Simulation summary

crystal  symmetry  theory  result
RuPdP (ruthenium palladium phosphide)  F-43m, #216  r²SCAN  d_NN(Pd–P) 2.41 Å; d_NN(Ru–P) 2.41 Å
Sc-Pd-Zn compound Sc8PdZn2  C2/m, #12  r²SCAN  d_NN(Sc–Zn) 2.67 Å; d_NN(Sc–Pd) 2.74 Å
Sr2PaO4 (strontium protactinium oxide)  Pbam, #55  r²SCAN  d_NN(Pa–O) 2.20 Å; d_NN(Sr–O) 2.50 Å
RuMo2S4 (ruthenium molybdenum sulfide)  P-1, #2  r²SCAN  d_NN(Ru–S) 2.36 Å; d_NN(Mo–S) 2.39 Å
HgHfS2  P3m1  r²SCAN+rVV10  d_NN(Hf–S) 2.53 Å; d_NN(Hg–S) 3.29 Å
Sc2GeN  P63/mmc  r²SCAN  d_NN(Sc–N) 2.23 Å; d_NN(Sc–Ge) 2.86 Å
BaGa2I8 (barium gallium iodide)  C2/m, #12  r²SCAN+rVV10  d_NN(Ga–I) 2.55 Å; d_NN(Ba–I) 3.44 Å
C14H14AgN5O2  P2/c, #13  r²SCAN+rVV10  d_NN(C–H) 1.08 Å; d_NN(O–N) 1.25 Å; d_NN(C–N) 1.30 Å; closest C–C contact distance 1.38 Å; d_NN(Ag–N) 2.21 Å
Mg-Ga compound MgGa2  Cmmm, #65  r²SCAN  closest Ga–Ga contact distance 2.87 Å; d_NN(Mg–Ga) 2.89 Å
Ca2CuSb2 (calcium copper antimonide)  Cmc21, #36  r²SCAN+rVV10  d_NN(Cu–Sb) 2.63 Å; d_NN(Ca–Cu) 3.04 Å; d_NN(Ca–Sb) 3.08 Å
Cs3CePm3S8 (cesium cerium promethium sulfide)  R-3m, #166  r²SCAN+rVV10  d_NN(Ce–S) 2.74 Å; d_NN(Pm–S) 2.82 Å; d_NN(Cs–S) 3.50 Å
Mn2PtGe (manganese platinum germanide)  P4/mmm, #123  r²SCAN  d_NN(Mn–Ge) 2.73 Å; d_NN(Mn–Pt) 2.73 Å